We ran r²SCAN on an In atom (bonded to 5 O; 3.62 Å from the defect) at an O vacancy (charge +2; the missing O was bonded to 1 In and 2 Ga; nearest metals Ga at 2.1 Å, In at 2.2 Å, Ga at 2.6 Å, Ga at 2.8 Å and In at 3.6 Å) in amorphous In-Ga-O with In:Ga = 2:1 (remark: not checked against measurements; a learned potential made the glass; includes a lasting rearrangement of the glass; without the cell's charged background, about 0.2 eV higher per unit of positive charge; with the core hole its sign may differ) and found that its In 1s binding energy shift in the initial-state approximation, relative to the In mean in the pristine film is -0.50 eV and its In 1s binding energy shift without final-state effects, relative to the same atom in the absence of the defect is -0.07 eV.
When the gas-phase ligand exchange via proton transfer RhF6 + CH3CH(CH3)OH → Rh(CH3CH(CH3)O)F5 + HF is calculated with r2SCAN-D4//ωB97X-D3(BJ) (remark: the same calculation in ωB97M-V missed its lab check on transition metals' reaction enthalpies; spin-contaminated; a ground state's spin is unsure; a species has a lower, rearranged form), the enthalpy change from reactants to products at 298 K is -67.1 kJ mol⁻¹.
When a neutral Lu atom interacting with a neutral Hg atom in vacuum (lowest state found, impact parameter b = 0, vs. E_cm) is calculated with scalar-relativistic PBE0 (remark: not checked against measurements), the classical turning point at 1 eV is 2.355 Å, the classical turning point at 3 eV is 2.137 Å, the classical turning point at 10 eV is 1.840 Å, the classical turning point at 30 eV is 1.551 Å, the classical turning point at 100 eV is 1.252 Å and the classical turning point at 300 eV is 1.005 Å.
We ran r²SCAN on boron monophosphide (space group F-43m) (under [100] uniaxial tensile stress) (remark: past the first instability in r2SCAN) and found that its lateral strain ε_lat parallel to [010] at 30% axial extension is -0.4 %, its lateral strain ε_lat parallel to [010] at 32.5% axial extension is -0.3 %, its lateral strain ε_lat parallel to [010] at 35% axial extension is -0.5 %, its lateral strain ε_lat parallel to [010] at 37.5% axial extension is -0.4 % and its lateral strain ε_lat parallel to [010] at 40% axial extension is -0.9 %.
We ran r2SCAN-D4//ωB97X-D3(BJ) on the gas-phase ligand exchange SiHCl3 + BBr3 → SiHBrCl2 + BBr2Cl (remark: not checked against measurements) and found that its enthalpy change from reactants to products at 298 K is -4.3 kJ mol⁻¹.
When the step Mo(PF3)3* → Mo(PF3)2* + PF3* on the tetragonal polymorph of MoSi2, (110) facet, Mo/Si-terminated is calculated with rev-vdW-DF2 (remark: this method puts whole depositions too far uphill; a ligand is bound by another atom than usual), the ΔE of reaction with adsorbates at infinite separation is 0.14 eV.
We ran PBEsol on r2SCAN geometries on rhodium incorporated on the aluminum sublattice in ruthenium monoaluminide (space group Pm-3m) (remark: not checked against measurements) and found that its defect formation energy of dissolved Rh, chemical potentials fixed by bulk Rh and bulk Al is 2.20 eV.
We ran PBEsol on polar orthorhombic (Pca21) HfO2 with Na on 6.25% of the cation sites and compensating vacancies on 4.69% of the O sites (stress-free, one quasi-random Hf30Na2O61 cell, uniform polarization reversal with oxygen crossing the cation planes, through Pbcm) (remark: the same calculation in r2SCAN+rVV10 missed its lab check; real films switch at far lower fields) and found that its intrinsic coercive field from max. dE/dP along the path, forward switching is 22.7 MV/cm and its intrinsic E_c from the steepest slope of the path (backward) is 19.4 MV/cm.
When a free-standing (001) film of 6 cation layers cut from monoclinic (P21/c) Hf0.5Zr0.5O2 (Hf and Zr in alternate planes, 2×1 cell, bare, doped with 1 N for O and 1 F for O per 53 Å² cell, dopants in the outermost cation layer at the face with the lower vacuum level before doping) is calculated with one-shot HSE06 on r2SCAN+rVV10 orbitals and geometries (remark: not checked against measurements; the k-mesh can miss a band edge), the ionisation energy at the face with the higher vacuum level before doping is 8.55 eV, the ionization energy of the face with the lower pre-doping vacuum level is 7.95 eV, the electron affinity of the surface that had the higher vacuum level before doping is 3.24 eV, the EA of the face with the lower vacuum level before doping is 2.63 eV and the theoretical band gap E_g (counting any surface states) is 5.3 eV.
We ran HSE06 on the barium–niobium complex (Ba_Hf–Nb_Hf) in monoclinic hafnium(IV) oxide (charge 0, spin 1/2, about C1 symmetry, nucleus: Hf with 7 O at 2.00 to 2.77 Å, 2.77 Å from the atom with the most spin) (remark: this charge is never the stable one) and found that its net spin within the atom's Voronoi cell is -0.010 electrons, its p-projected spin magnetization within the atom's PAW sphere is -0.001 electrons and its d contribution to the site's PAW-sphere spin magnetisation is -0.009 electrons.
When one H2O molecule in GeSe2 in non-crystalline form (closest guest–host pair H···Se at 2.38 Å, in one cell's bottleneck centred 2.47 Å from the nearest atom of the glass without the guest) is calculated with PBE0-D3(BJ) on r2SCAN+rVV10 geometries (remark: not checked against measurements; a learned potential made the glass; bonds of the glass change; a lower path may be missing; the top is approximate, as no saddle converged), the activation energy for permeation, from the gas phase to the top of the easiest path through the glass is -0.02 eV and the percolation barrier for diffusion through the glass, measured from the deepest site is 0.43 eV.
When oxygen vacancy near the a-Y2O3/a-SiO2 interface (3.7 Å from interface 1 in a-Y2O3, coordinated by 3 Y) is calculated with HSE06 (remark: one site in one model), the total spin magnetic moment (q = +2) is 0.00 μB and the shortest Y-Y distance across the vacancy in charge state +2 is 3.67 Å.
We ran HSE06 on a vacant Si site near the boundary between SiO2 and a Si(111) substrate (depth 0.7 Å in Si (interface 2), 1 O + 3 Si coordination) (remark: one site in one model; not converged with the cell's size; this method missed its lab check) and found that its E_t − E_v (0/-1), Si is 0.88 eV, its trap level depth E_c − E_t for the 0/-1 transition, relative to E_c of silicon is 0.24 eV, its ε(0/-1) − E_VBM, a-SiO2 is 4.53 eV and its E_C − E_t (0/-1, a-SiO2) is 2.94 eV.
When Ta on Al's site in PtAl2 (space group Fm-3m) is calculated with PBEsol on r2SCAN geometries (remark: not checked against measurements), the defect formation energy of dissolved Ta, chemical potentials fixed by bulk Ta and bulk Al is 1.48 eV.
When an In atom (neighbours O at 2.01, 2.03, 2.05 and 2.12 Å; nearest metal In at 3.07 Å; 2.57 Å from the defect) at an O vacancy with one H 3.9 Å away (charge 0; as H on metal; the missing O was bonded to 1 In, 2 Ga and 1 Zn; the metals nearest to the vacant site are In at 2.0 Å, Zn at 2.3 Å, Zn at 2.4 Å, In at 2.6 Å and Zn at 3.5 Å) in low-density a-InGaZnO4 model with ρ = 5.24 g·cm⁻³ is calculated with HSE06 on r2SCAN geometries (remark: a learned potential made the glass; it may ionize in a larger cell; this form is never the stable one in HSE06), the spin-up minus spin-down s-electron count in the atomic PAW sphere is 0.015 electrons, the p-projected spin density integrated over the atomic PAW sphere is 0.004 electrons and the net spin of d character in the atom's projector augmented-wave sphere is 0.002 electrons.
When the reaction Et* → CH2=CH2* + H* (ligand's decomposition on a metal; following C2H6 → Et* + H) on clean Ir(111) (surface supercell of 1.02 nm²) is calculated with transition-state theory on r2SCAN+rVV10, the log10 of the rate coefficient for crossing the barrier, in s⁻¹, at 100 °C is 8.1, the log10 of the rate coefficient for crossing the barrier, in s⁻¹, at 200 °C is 9.0, the log10 of the rate coefficient for crossing the barrier, in s⁻¹, at 300 °C is 9.7 and the log10 of the rate coefficient for crossing the barrier, in s⁻¹, at 400 °C is 10.2.
When strontium incorporated on the gallium sublattice in monoclinic gallium sesquioxide (Ga site surrounded by 6 O atoms averaging 2.00 Å away, m_tot(q = 0) = 1 μB, m_tot(q = -1) = 0 μB) is calculated with r²SCAN (remark: the same atoms are lower as another defect; such values missed their lab check), the ħω_eff, charge state q = 0, along the 0/-1 configuration coordinate is 22 meV, the structural relaxation energy of the q = -1 state from the atomic positions of the q = 0 state is 1.03 eV, the S_HR in charge state -1, from the geometry of charge state 0 is 25, the ħω_eff, charge state q = -1, along the 0/-1 configuration coordinate is 35 meV and the full width at half maximum of the emission band at 0 K for electron capture at charge 0 is 0.59 eV.
We ran B3LYP-D4/C-PCM with no outer waters on [Sn(C2H3O2)(OH)4(H2O)]− in water (octahedral, singlet, ligand bound by 1 carboxyl O; ligand, in any protonation state: acetate) and found that its tin–carboxyl oxygen bond length is 2.176 Å, its min. bond length (Sn-OH) is 2.043 Å, its maximum Sn–O bond length to a hydroxide ligand is 2.048 Å and its Sn–O(H2O) bond length is 2.277 Å.
When C on B's site next to interstitial H in h-BN (space group P63/mmc) (at the measured lattice, charge 0) is calculated with r²SCAN (remark: such values missed their lab check), the initial-state E_B(defective) − E_B(pristine) for N 1s, averaged over 3 atoms 1.7 Å from the defect center is 0.53 eV, the initial-state shift in N 1s core-electron binding energy (ΔCEBE) from its perfect-crystal value, for a single atom 2.7 Å from the defect center is 0.08 eV, the initial-state shift in N 1s core-electron binding energy (ΔCEBE) from its perfect-crystal value, for a single atom 3.0 Å from the defect center is -0.01 eV and the initial-state shift in N 1s core-electron binding energy (ΔCEBE) from its perfect-crystal value, for a single atom 4.2 Å from the defect center is -0.10 eV.
We ran r²SCAN on Pd_Ge at a Lomer edge dislocation in germanium (space group Fd-3m) (Burgers vector 1/2⟨110⟩, line along ⟨110⟩, glide plane (001), core structure: 5/7 ring, one defect per 16.1 Å of line) (remark: the crystal between the cell's cores is strongly sheared) and found that its shortest interatomic distance to Pd at the core in charge state 0 is 2.37 Å, its q_Löwdin(Pd) at the dislocation core, defect charge q = 0 is 0.40 e, its lowest-energy site to core center distance (q = 0) is 8.9 Å and its Voronoi excess volume, before segregation, of its most favourable core site at charge 0 is 2.0 %.
We ran rev-vdW-DF2 + harmonic transition-state theory on outward diffusion of Cl at the Al-terminated γ-TiAl(110) surface (indices of the four-atom cell, 1.5 Cl atoms/nm², from its most stable site 2.15 to 5 Å deep to that up to 2.15 Å deep) (remark: not checked against measurements; metastable, as a structure with a displaced host atom lies lower; the saddle leads to a state with a displaced host atom) and found that its log₁₀ rate constant (s⁻¹) at 200 °C is -3.1, its log₁₀ rate constant (s⁻¹) at 300 °C is -0.3 and its log₁₀ rate constant (s⁻¹) at 400 °C is 1.7.
When a ferroelectric Pca2_1 HfO2(111) film sandwiched between Ru(0001) electrodes under short-circuit conditions (6 cation planes thick, hcp Ru strained to fit the film, abrupt single-domain model, polarization counted from cubic fluorite, with 1/2 H added for each outermost cation at its top interface, polarized away from the top interface) is calculated with r2SCAN+rVV10 (remark: not checked against measurements), the Φ_n(top interface) − Φ_n(stoichiometric top interface) is 0.15 eV.
When the reactant complex of the gas-phase ligand exchange SnCl2 + Ga(CH3)3 → Sn(CH3)Cl + Ga(CH3)2Cl (singlet) is calculated with ωB97X-D3(BJ), the entropy relative to the separated reactants at 298 K and 1 bar is -155.0 J/(mol K), the r_Sn–Ga (extra reactant–reactant bond) is 2.86 Å, the Sn-Ga MBO (additional reactant–reactant bond) is 0.25 and the total Hirshfeld charge of the reactant 1 fragment is -0.05 e.
We ran rev-vdW-DF2 on the surface reaction SiH2I2* → SiHI2* + H* over PtSi(011), Si-terminated, axes b < a < c, with a preadsorbed I density of 6.3 per nm² (A = 1.58 nm²) (remark: this method missed its lab check on clean surfaces' barriers; it binds differently on the clean surface) and found that its ΔΔE_TS (covered − clean, each vs. gas phase) is 1.67 eV.